YScInN3 (I4mm), +1% biaxial strain in the (100) plane / rev-vdW-DF2 / hole mass (harmonic mean over directions): 0.382 m_e
Sn4Ge7Si (P3m1), +0.8% biaxial strain in the (0001) plane / PET-OMAD-S (machine-learned potential) / volume: 26.5 Å³/atom
Nb₅CN₄ (R3̄m, no. 166), at 10 GPa / r2SCAN / change in volume: -2.969 %
Pb2ZrTaO6 (P4/mmm), at 8 GPa / PBEsol / volume: 13.2 Å³/atom
NiFe (R3̄m, no. 166) / vdW-DF-C09 / calculated band gap: 0.00 eV
Ga₃As₂Sb (P3m1, no. 156) / PBE / bulk modulus: 55 GPa
Sr₂CdTeO₆ (C2/m, no. 12) / PBEsol / density: 6.165 g/cm³ / mean distance to the nearest neighbour: 2.081 Å / lattice constant a: 9.948 Å / lattice constant b: 5.747 Å / lattice constant c: 5.859 Å / β of the conventional cell: 124.7 °
K2Pb2PSb (P3m1) / PET-MAD-S 1.6 (machine-learned potential) / elastic constant C44: 18.15 GPa / Poisson's ratio (Hill average): 0.240 / longitudinal speed of sound in a polycrystal: 2.946 km/s / transverse speed of sound in a polycrystal: 1.724 km/s / elastic Debye temperature: 174.8 K